Simulation summary

Formula	Space group	Theory	Refractive index in the long-wavelength limit	Electronic dielectric constant	Optical constant n at 589 nm	Optical birefringence (λ → ∞)	Δn(589 nm)	Direct-transition absorption onset at α = 1 × 10⁴ cm⁻¹ [eV]
Li6V2OF11	P1	r2SCAN+U shifted to the HSE06 gap	1.62	2.62	1.70	0.285	0.457	2.85